Simulation summary

Task: estimate the r²SCAN result for an In atom (bonded to 4 O and 1 H; to 5 O without the defect; 1.89 Å from the defect) at an O vacancy holding two H (charge +2; as one H on metal and a hydroxyl; the missing O was bonded to 2 In, 1 Ga and 1 Zn; nearest metals In at 2.0 Å, Zn at 2.1 Å, Ga at 2.3 Å, In at 2.8 Å and Zn at 3.2 Å) in glassy InGaZnO₄ (remark: not checked against measurements; a learned potential made the glass; without the cell's charged background, about 0.2 eV higher per unit of positive charge; with the core hole its sign may differ).
Answer: In 1s binding energy shift in the initial-state approximation, relative to the In mean in the pristine film 0.12 eV and initial-state contribution to the In 1s binding energy shift, referenced to the same atom with no defect present 0.51 eV